compound, symmetry, functional, volume [Å³ per atom]
Li8WO6, R-3, PBE, 9